{"compound": "HfSiO4", "space_group": "I4_1/amd", "system": "H_{i}-Ti_{Hf} associate, charge 0, spin 1/2, about C1 symmetry, nucleus: O with 1 Si at 1.62 Å, 1 Ti at 2.14 Å and 1 Hf at 2.23 Å, 2.14 Å from the atom with the most spin", "method": "PBEsol on HSE06 geometries", "isotropic ¹⁷O hyperfine coupling a [MHz]": 5.54, "axial ¹⁷O hyperfine coupling b (A∥ = a + 2b) [MHz]": -1.85, "net spin on the atom (in its Voronoi cell) [electrons]": 0.018}
{"compound": "a single Cr adatom at a B step (with a triangular microfacet) of Ru(0001)", "method": "transition-state theory on r2SCAN+rVV10 with PBEsol's prefactor", "remark": "this method missed its lab check on barriers; the program warned about an electronic state; functionals disagree on its spin; the slab's magnetism may be an artefact", "rate per path of hopping along the step's foot (25 °C) [s⁻¹]": 1.6e+08, "rate per path of hopping along the step's foot (100 °C) [s⁻¹]": 9.4e+08, "rate per path of hopping along the step's foot (250 °C) [s⁻¹]": 7.2e+09, "rate per path of hopping along the step's foot (400 °C) [s⁻¹]": 2.2e+10}
{"compound": "O vacancy with extra H near the As-terminated GaAs(001)/Al2O3 interface", "system": "1.8 Å deep in a-Al2O3 from interface 1 (top As-terminated (001) surface of GaAs)", "method": "HISS", "remark": "one site in one model; a metastable level in HSE06; the glass itself may hold the carrier; its depth differs with its charge; the same calculation in HSE06 missed its lab check", "transition level above valence band of GaAs (+1/0) [eV]": 1.14}
{"compound": "Cu3Al", "space_group": "Pmmn", "system": "free-standing 0.42 nm thick (100) film, with the a axis shorter than b, 2 atomic layers, 300 K, current along [010]", "method": "PBEsol on rescaled r2SCAN geometries", "remark": "not checked against measurements", "ballistic conductance per width [G₀/nm]": 6.44, "ballistic conductance per cross-sectional area [×10¹⁵ S/m²]": 1.19, "ratio to the bulk's ballistic conductance per area": 1.24, "ratio to the bulk's conductivity (at the same constant relaxation time)": 1.17}
{"compound": "CuAu-type InGaAs2", "system": "point defect Rh_{Ga}, net spin moment: 1 μB for charge +1, 2 μB for charge 0", "method": "DD-r2SCAN", "remark": "the spin is unsure", "mass-weighted displacement ΔQ between the charge states (+1/0) [amu^½ Å]": 2.51, "largest displacement of an atom between the charge states (+1/0) [Å]": 0.11}
{"compound": "C_O-H complex near the a-HfO2/a-InGaZnO4 interface", "system": "6.1 Å deep in a-InGaZnO4, measured from interface 1", "method": "HISS", "remark": "one site in one model; shallow levels aren't counted; the passivant doesn't stay bonded at the defect; includes a wider rearrangement of the stack; its depth differs with its charge", "stable charge across the gap of amorphous InGaZnO4 [e]": 7}
{"compound": "amorphous In-Ga oxide (In:Ga = 1:5)", "system": "O atom (bonded to 1 In and 2 Ga; 3.10 Å from the defect) at an O vacancy holding one H (charge -1; as H on metal; the missing O was bonded to 1 In and 2 Ga; nearest metals Ga at 1.4 Å, Ga at 1.6 Å, In at 2.4 Å, Ga at 2.9 Å and Ga at 3.4 Å)", "method": "HSE06 on r2SCAN geometries", "remark": "such values missed their lab check; a learned potential made the glass; metals trap two of the electrons, and in HSE06 such forms are almost never as stable as charge +1", "quadrupole coupling C_Q of ¹⁷O [MHz]": 6.44}
{"compound": "clean (110) surface of tungsten", "system": "Ta atom (bonded to 5 N, and to 3 W of the surface) of intact adsorbed Ta(NMe2)5, adsorbed at an areal density of 0.88/nm²", "method": "r2SCAN on r2SCAN+rVV10 geometries", "remark": "partly dissociated, with a bond stretched by over 18%; at best metastable, as a reacted form is lower", "Bader charge of Ta (ground state) [e]": 2.11, "Bader charge of Ta (with the core hole, counting its charge) [e]": 1.58, "adsorbate's gain of Bader electrons with the core hole (which overstates the charge transfer)": 1.22}
{"compound": "intermediate (IM) on the aqueous-phase pathway for In–O bond breaking by HCl in the InCl2(H2O)-OIn(OH)2(H2O) cluster model of In2O3", "system": "3 further explicit waters, etchant at 1 mol/L, its parts already together, a path on which the metal first binds the new group; at this point: with the bond whole and a new group other than water on the metal", "method": "ωB97M-V/SMD//B3LYP-D4", "In-O Wiberg bond order (bond to the leaving group)": 0.34, "intrinsic atomic orbital charge on the central In [e]": 1.21, "intrinsic atomic orbital charge on the leaving O [e]": -0.90}
{"compound": "H-terminated 4H-SiC(000-1) (one H per top C atom) after adsorption of 12.2 H per nm²", "system": "removal of one surface atom as SiH3(g), cell area 0.98 nm²", "method": "r2SCAN+rVV10", "remark": "not checked against measurements; a rebuilt layer, which a real surface needn't reach; an upper bound; on the hexagonally stacked one of this polytype's two terraces", "removal energy (at the easiest site found, with any ligands taken from the surface) [eV]": 3.29}
{"compound": "reaction MoH2Cp2* → MoH2(cyclo[CCHCHCHCH])(Cp)* + H* on Mo(321) precovered with 1.8 (Cp) per nm²", "system": "A = 1.67 nm²", "method": "RPBE//rev-vdW-DF2", "remark": "any barrier to entering the layer is left out", "energy of the transition state relative to the gas-phase reactant [eV]": 0.52}
{"compound": "gas-phase abstraction Ir(Me-amd)(CO)2 + NH2 → Ir(CH3NC(CH3)NCH2)(CO)2 + NH3", "system": "Me-amd: N,N'-dimethylacetamidinate", "method": "PBE0-D3(BJ)//ωB97X-D3(BJ)", "remark": "the same calculation in ωB97M-V missed its lab check on transition metals' reaction enthalpies", "reaction enthalpy at 298 K [kJ/mol]": -81.5}
{"compound": "clean AlN(10-10)", "system": "N atom (bonded to 2 C and Hf, and to Al of the surface; one of 2 alike) of adsorbed HfCp(NMe2)3 (with a ligand detached from its metal), adsorbed at an areal density of 0.59/nm²", "method": "PBEsol ΔSCF on r2SCAN+rVV10 geometries", "remark": "not checked against measurements; partly dissociated, with a bond stretched by over 18%; at best metastable, as a reacted form is lower", "core-level N 1s binding-energy shift (relative to N bonded to 2 C and Hf in gaseous HfCp(NMe2)3, a mean over 3 such atoms) [eV]": 0.82}
{"compound": "MgO", "space_group": "Fm-3m", "system": "point defect Zr_{Mg}, charge +1, spin 1/2, about D4h symmetry, nucleus: Zr with 6 O at 2.10 to 2.18 Å, part of the defect and with the most spin", "method": "r2SCAN on HSE06 geometries", "net spin on the atom (in its Voronoi cell) [electrons]": 0.683}
{"compound": "CaMgSi2O6 glass", "system": "one He atom, site of lowest insertion energy in one supercell, nearest atom of the unperturbed glass 2.39 Å from its center, tightest contact He–Ca 2.43 Å, thermal motion neglected", "method": "r2SCAN+rVV10", "remark": "a learned potential made the glass", "Bader charge of He [e]": -0.02, "largest displacement of an atom of the glass [Å]": 0.08, "strain energy of the glass [eV]": 0.01}
{"compound": "the reaction HCOOH* → CHOH* + O* on Ir(111) precovered with 2.9 PF3 per nm²", "system": "1.03 nm² cell", "method": "harmonic transition-state theory on RPBE//rev-vdW-DF2", "remark": "any barrier to entering the layer is left out", "log10 of the reaction probability per collision from the gas (300 °C, if the layer doesn't block it)": -16.2}